Simulation summary

crystal, space group, case, functional, remark, result
CaLa2Si2, P4/mbm, -, r²SCAN, -, density of states within about 0.4 eV of the Fermi level 0.443 states/eV per atom
Hf4Ru5Sn, P4/mmm, "(110) surface, 9.1 Å film", r²SCAN, -, work function 4.43 eV
Co4Rh2Ni5, P1, -, PBEsol, -, mean distance from Co to its 12 nearest neighbours 2.500 Å
Sc4GeSe3, I4/mmm, "neutral Ge-site vacancy, calculated in a cell of 32 atoms", PBEsol, -, density of states within about 0.4 eV of the Fermi level 0.503 states/eV per atom
PbSi2Ge3, C222_1, -, r²SCAN, doubtful: the gap is so narrow that the bands may be inverted, mean electron effective mass 0.15 electron masses
CsLaSTe, R3m, "(11-20) face, 4.5 Å thick", HISS, -, theoretical smallest direct gap 3.484 eV
TaRu2Ge, -, "(100) film, about 8 Å thick (on the ordered crystal's own axes), with Os for the outermost Ru", r²SCAN, -, density of states within about 0.2 eV of the Fermi level 0.609 states/eV per atom
Y2PtGa2, -, "(010) film, about 8 Å thick (on the ordered crystal's own axes), with Ge for the outermost Ga", r²SCAN, -, work function 3.74 eV